D019 Mn3Ge
functional: r2SCAN meta-GGA
mass density: 7.21 g/cm3
formation energy with respect to competing phases: 31 meV atom⁻¹
cohesive energy per atom: 3.51 eV per atom
electronic DOS g(EF): 0.59 per eV per atom

BiMnS2Br in C2/m
functional: r²SCAN+rVV10
mass density: 5.85 g/cm3
formation energy with respect to competing phases: -16 meV atom⁻¹
cohesive energy per atom: 3.58 eV per atom

Ce2RhIn8 in P4/mmm
functional: r2SCAN meta-GGA
mass density: 8.02 g/cm3
formation energy with respect to competing phases: -12 meV atom⁻¹
cohesive energy per atom: 3.53 eV per atom
electronic DOS g(EF): 0.51 per eV per atom

SnSe in P63mc
functional: r²SCAN+rVV10
mass density: 5.61 g/cm3
formation energy with respect to competing phases: 78 meV atom⁻¹
cohesive energy per atom: 3.48 eV per atom
electronic DOS g(EF): 0.08 per eV per atom
observed: SnSe (Pnma): density 6.179 g/cm³ (273 K), cohesive energy 619 kJ/mol (heats of formation)

B-type Sc2O3 in C2/m
functional: DFT (PBE)
mass density: 4.06 g/cm3
formation energy with respect to competing phases: 75 meV atom⁻¹
cohesive energy per atom: 6.99 eV per atom
observed: density 4.163 g/cm³ (monoclinic); Sc2O3 (Ia-3): cohesive energy 7.07 eV per atom (heats of formation)

K2Ag4Cr3O12 in Cmcm
functional: r²SCAN+U
mass density: 4.59 g/cm3
formation energy with respect to competing phases: 16 meV atom⁻¹

KRu2Si2 in I4/mmm
functional: DFT (PBE)
mass density: 4.65 g/cm3
formation energy with respect to competing phases: 268 meV atom⁻¹
cohesive energy per atom: 4.94 eV per atom
electronic DOS g(EF): 0.60 per eV per atom

Zr3O5Se in Pmmn
functional: r²SCAN+rVV10
mass density: 6.14 g/cm3
formation energy with respect to competing phases: 34 meV atom⁻¹
cohesive energy per atom: 7.27 eV per atom

P-AuBr
functional: r²SCAN+rVV10
mass density: 8.45 g/cm3
formation energy with respect to competing phases: 8 meV atom⁻¹
cohesive energy per atom: 2.75 eV per atom
observed: AuBr (phase not stated): density 7.9 g/cm³, cohesive energy 494 kJ/mol, or 2.56 eV per atom (heats of formation)

SrBe2F6 in Fmm2
functional: r2SCAN meta-GGA
mass density: 3.49 g/cm3
formation energy with respect to competing phases: 85 meV atom⁻¹
cohesive energy per atom: 5.33 eV per atom

ThMn2Si2 in I4/mmm
functional: r2SCAN meta-GGA
mass density: 7.49 g/cm3
formation energy with respect to competing phases: -104 meV atom⁻¹
cohesive energy per atom: 4.98 eV per atom
electronic DOS g(EF): 0.36 per eV per atom

MgBe2Al2N4 in P-3m1
functional: DFT (PBEsol)
mass density: 3.17 g/cm3